DFT results

(100) PtNiAl$_{2}$ surface (#139), 10.4 Å thin film by DFT-r2SCAN -> surface energy σ 1.5 J/m²
(010) monoclinic ZrO$_{2}$ surface (#14), 5.2 Å thin film by DFT-PBEsol -> surface energy σ 2.4 J/m²; vs experimental value: ZrO2 (monoclinic, P21/c): mean surface energy 3.4 J/m² (surface enthalpy, anhydrous surface, averaged over facets, calorimetry on nanoparticles)